Simulation summary

Zr2Si/H-terminated diamond(110) interface | DFT (r2SCAN) | specific interfacial energy: 1.24 J m-2
CdP2(010)/TbVO4(110) | r2SCAN+rVV10 | interface separation energy: 0.38 J m-2 | shortest interfacial contact distance: 2.23 Å | interface dipole: -0.77 eV
largely disordered IrLu on amorphous HfO2 | DFT (r2SCAN) (remark: a learned potential made the glass) | metal work function after separation from the dielectric: 3.045 eV | ideal work of separation with unrelaxed surfaces: 4.266 J m-2
ScNi on CdSe(0001) | DFT (r2SCAN) | specific interfacial energy: -1.02 J m-2